According to HSE06, W3VSe5Te3 (P3m1, #156) has a net magnetic moment μ of 0.14 μB per atom.

According to PBEsol, Hg2ZnMgTe4 (I-42m, #121) (+3% biaxial strain parallel to (001)) has a cell volume per atom of 33.0 Å3/atom.